DFT results

## shorted parallel-plate capacitor made of (0001)-oriented WZ Al0.67Sc0.33N and (111)-oriented, titanium-terminated TiN electrodes, 8 cation planes thick, ordered alloy with zigzag chains of the rarer cation, rock-salt TiN strained to fit the film, abrupt single-domain model, polarized from bottom to top, with one added H atom in the bottom electrode, one per 55 Å², neutral cell, planes counted from the interface that the polarization points away from
r²SCAN+rVV10 results
remark: not checked against measurements; the electrode is strained by up to 5.6%
DOS at the Fermi level in cation layer 7: 0.0067 per eV per cation
DOS at the Fermi level in cation layer 8: 0.023 per eV per cation

## a shorted capacitor of polar (Pca21) Hf0.5Zr0.5O2 (001) between Ti-ended TiN(111) electrodes, 8 cation planes thick, ordered alloy, rock-salt TiN strained to fit the film, single domain, polarization counted from cubic fluorite, with Ge in place of all the outermost cations at its top interface, polarized away from the top interface, planes counted from the interface that the polarization points away from
r²SCAN+rVV10 results
remark: not checked against measurements; an interface reacted; the film became distorted at an interface
DOS at the Fermi level in cation layer 7: 0.036 per eV per cation
DOS at the Fermi level in cation layer 8: 0.30 per eV per cation